Crystal  Space group  Method  Remark  B/G ratio  Longitudinal acoustic velocity [km s⁻¹]  S-wave velocity V_S [km s⁻¹]  Average sound velocity [km s⁻¹]  Characteristic Debye temperature Θ [K]  Theoretical minimum κ_L [W m⁻¹ K⁻¹]
La2CuScTe5  Cmc21  r²SCAN+rVV10  -  1.88  3.87  2.16  2.41  233  0.48
MnPd3Cu4  Immm  r²SCAN  metallic, and in good metals electrons carry most of the heat  2.80  4.91  2.41  2.71  341  0.97
Hf4Ru3Cu  Pmmm  r²SCAN  metallic, and in good metals electrons carry most of the heat  2.50  4.65  2.38  2.66  309  0.80
C14H10N4O6Zn  P-1  r²SCAN+rVV10  -  2.06  3.72  2.02  2.26  310  0.92
Ca2Y2Pt3  R-3m  r²SCAN  metallic, and in good metals electrons carry most of the heat  2.27  3.67  1.93  2.16  224  0.51
Al2 S3  R-3c  r²SCAN  -  1.78  8.01  4.54  5.05  582  1.4
F3 Y1  Pm-3m  r²SCAN  -  2.59  6.33  3.20  3.58  389  0.94
Ag1 Sn2 Y1  P4/mmm  r²SCAN  metallic, and in good metals electrons carry most of the heat  2.78  3.68  1.81  2.03  211  0.50